Calculated properties

DFT-r2SCAN predicts that the (211) surface of SmNi2Sn2 (P4/nmm) (NM calculation) has a surface formation energy of 1.31 J m-2. DFT-r2SCAN gives the (211) surface of Ta2Ge (I4/mcm) a surface formation energy of 2.17 J m-2. DFT-r2SCAN gives the (210) surface of Zr6Ru7Ga17 (Fm-3m) a surface formation energy of 1.78 J m-2. DFT-r2SCAN predicts that the (110) surface of Be8Cd8Ge16SbP31 (P1) (remark: may be polar) has a surface formation energy of 0.88 J m-2. r2SCAN+rVV10 predicts that the (110) surface of chalcopyrite CdSiSb2 has a surface formation energy of 0.62 J m-2. DFT-r2SCAN gives the (103) surface of PrIrAl6 (P4/mmm) a surface formation energy of 1.34 J m-2. DFT-r2SCAN predicts that the (021) surface of ScSi3 (Cmcm) has a surface formation energy of 1.20 J m-2. DFT-r2SCAN predicts that the (312) surface of Ta2B (ditantalum boride) (I4/mcm) has a surface formation energy of 3.39 J m-2. DFT-r2SCAN gives the (010) surface of ordered Mg2Hf0.5Ti2.5O8 (Cm) a surface formation energy of 1.37 J m-2. DFT-r2SCAN gives the (101) surface of Ag8Hg3FeGe4O16 (Imm2) a surface formation energy of 0.54 J m-2. DFT-r2SCAN gives the (101) surface of Sr4IrZn3 (Pm) a surface formation energy of 0.49 J m-2. DFT-r2SCAN predicts that the (100) surface of Cu8Ga7BO16 (P1) has a surface formation energy of 0.78 J m-2. DFT-r2SCAN gives the (01-15) surface of Sc4AgZn3 (R-3m) a surface formation energy of 1.49 J m-2. DFT-r2SCAN predicts that the (001) surface of MnCoAl2 (P4/mmm) has a surface formation energy of 1.87 J m-2. DFT-r2SCAN predicts that the (31-1) surface of ordered CdSiSb1.5P0.5 (C2) (remark: may be polar) has a surface formation energy of 0.59 J m-2. DFT-r2SCAN predicts that the (01-13) surface of NaCu3Sb2 (P-3m1) has a surface formation energy of 0.58 J m-2. DFT-r2SCAN predicts that the (130) surface of Ba7Al4Ge9 (Fmm2) has a surface formation energy of 0.65 J m-2. DFT-PBEsol predicts that the (10-17) surface of SrCu2Ga (R-3m) has a surface formation energy of 0.98 J m-2. DFT-r2SCAN gives the (112) surface of Be2PbGeP4 (I-4) (remark: may be polar) a surface formation energy of 0.90 J m-2. r2SCAN+rVV10 gives the (010) surface of Li3AuS2 (Ibam) a surface formation energy of 0.71 J m-2. r2SCAN+rVV10 predicts that the (110) surface of YSc2O4 (Cmmm) has a surface formation energy of 0.36 J m-2. DFT-r2SCAN predicts that the (100) surface of Mg16Ti7SiO32 (C2) has a surface formation energy of 2.05 J m-2. DFT-r2SCAN gives the (103) surface of TaVW (Imma) a surface formation energy of 3.42 J m-2. r2SCAN+rVV10 predicts that the (11-20) surface of BiGaO3 (R3c) has a surface formation energy of 1.34 J m-2. DFT-r2SCAN predicts that the (10-11) surface of ErNb2Fe9 (R-3m) has a surface formation energy of 2.39 J m-2. DFT (LDA) gives the (10-12) surface of Ru2B3 (P63/mmc) a surface formation energy of 3.32 J m-2. r2SCAN+rVV10 gives the (10-12) surface of TiP (P63/mmc) a surface formation energy of 1.97 J m-2. r2SCAN+rVV10 predicts that the (320) surface of CdGaSbSe (Pca21) has a surface formation energy of 0.50 J m-2. DFT-r2SCAN gives the (111) surface of Hf4N (Pm-3m) a surface formation energy of 2.04 J m-2. DFT-r2SCAN gives the (103) surface of Zr4CoCu (I422) a surface formation energy of 1.90 J m-2. r2SCAN+rVV10 predicts that the (100) surface of BiSc8S4 (I4/m) has a surface formation energy of 1.09 J m-2. DFT-r2SCAN gives the (013) surface of Ba6Y2Ga4O15 (P2/c) a surface formation energy of 1.04 J m-2.